Computed values

amorphous InGaZnO4, O atom (neighbours Ga at 1.87 Å (which has 5 O), Ga at 1.91 Å (4 O), In at 2.19 Å (5 O), In at 2.38 Å (6 O)), defect-free, quenched sample 3 by r²SCAN ΔSCF (remark: not checked against measurements; a learned potential made the glass) -> E_B(O 1s) − ⟨E_B(O 1s, defect-free film)⟩ 0.64 eV